First-principles data

According to PBE+U, orthorhombic Gd2Ir3Al9 (Cmcm, #63) has a formation energy of -0.85 eV/atom.
At the optB88-vdW level, orthorhombic PbMnCl6 (Pmma, #51) shows a formation energy of -1.02 eV/atom.
According to PBE+D3, Al2B2N3Sb (R3m) (remark: doubtful: it includes the strain energy of another functional's geometry) has a formation energy of -0.49 eV/atom.
According to DFT-PBE, hexagonal SiSn (P6_3mc, #186) (remark: doubtful: it includes the strain energy of another functional's geometry) has a formation energy of 0.18 eV/atom.
According to PET-MAD-S 1.6 (machine-learned potential), In2NBr (P-6m2) (remark: doubtful: it includes the strain energy of another functional's geometry) has a formation energy of -0.12 eV/atom.
According to LAK, B20 CoGe (P2_13, #198) (remark: doubtful: it includes the strain energy of another functional's geometry) has a formation energy of 0.16 eV/atom.
At the DFT-PBE level, SrAg4PSb (R3m) (remark: doubtful: it includes the strain energy of another functional's geometry) shows a formation energy of -0.28 eV/atom.
According to DFT (LDA), tetragonal K2CoPdF6 (P4/mmm, #123) (remark: doubtful: it includes the strain energy of another functional's geometry) has a formation energy of -2.11 eV/atom.
At the SCAN level, ZrS2 (Pca21) (remark: doubtful: it includes the strain energy of another functional's geometry) shows a formation energy of -1.71 eV/atom. Experimentally, ZrS2 (hexagonal, P-3m1) has a formation enthalpy of -577.4 kJ/mol, or -1.995 eV/atom (298 K).
At the PET-OMat-S (machine-learned potential) level, Mo3P (I-42m) shows a formation energy of -0.34 eV/atom.
At the DFT-PBEsol level, trigonal AuPdSn2 (P-31m, #162) shows a formation energy of -0.38 eV/atom.
At the PW91 level, tetragonal BiScO3 (P4mm, #99) (remark: doubtful: it includes the strain energy of another functional's geometry) shows a formation energy of -2.43 eV/atom.